DFT results

According to GGA-PBEsol, the CaF2-type CoSi₂ (1 1 1) surface (6.2 Å thick layer) has a workfunction of 5.2 eV. Measurements on CoSi2 (Fm-3m) find a work function of 4.62 eV (polycrystal).

At the GGA-PBEsol level, the (0001) surface of CoIr2 (space group P-3m1) (6.4 Å film) shows a workfunction of 5.6 eV.

At the GGA-PBE level, the OsMo (112̄0) surface (space group P6̄m2) (8.3 Å thick layer) shows a workfunction of 3.9 eV.

According to GGA-PBEsol, the (100) surface of TiNbO4 (space group Cmmm) (16.6 Å film) has a workfunction of 4.7 eV.

According to GGA-PBEsol, the (010) surface of NbAs2 (space group C2/m) (5.1 Å film) has a workfunction of 4.3 eV.

According to r²SCAN, a (100) film of Ru2GeSi (about 10 Å thick, with Sn for the outermost Ge) has a workfunction of 4.4 eV.

According to GGA-PBEsol, the L10 CuNi (1 1 0) surface (space group P4/mmm) (7.0 Å thick layer) has a workfunction of 5.0 eV.

According to GGA-PBEsol, the CuAuZr₂Hf₂ (1 0 0) surface (space group C2/m) (22.5 Å thick layer) has a workfunction of 4.0 eV.